zinc blende aluminum antimonide, +1.6% axial strain along [110] at fixed cross-section by GW (G0W0@PBEsol) -> theoretical band gap 1.6 eV; vs lab value: unstrained AlSb (F-43m): band gap 1.58 eV (indirect)
In6P3As2Sb [P3m1], -0.5% biaxial strain in the (0001) plane by PBEsol -> strain normal to the (0001) plane 0.305 %
AgYSTe [Pmm2, #25], ε_biax = -1% in the (001) plane by PBEsol -> theoretical band gap 0.3 eV
ZrTiO4 (zirconium titanate) [P-4m2, #115] by PET-OMAD-S (machine-learned potential) -> volume 10 Å³/atom
Ni2PdCo3Fe2 [Pmm2, #25], sheared by +1.2% between the [001] and [010] axes by PBE -> density of states within about 0.2 eV of the Fermi level 0.779 states/eV per atom, spin polarisation near the Fermi level -59.20 %, largest spin moment on one atom 2.839 μB, energy relative to the unstrained cell 0.681 meV/atom, shear stress 1.552 GPa
Ti3O [P312, #149], +2% equibiaxial strain in (0001), other strain components zero by PBEsol -> mean distance to the nearest neighbour 2.107 Å, shortest distance from Ti to its first shell of neighbours 2.105 Å, longest distance from Ti to its first shell of neighbours 2.113 Å
Al3AsSb2 [P3m1, #156] by PBEsol (remark: without LO-TO splitting) -> top optical phonon 353 cm-1
ReMo3S4Te4 [Pm, #6] by r²SCAN+D3(BJ) -> volume 21 Å³/atom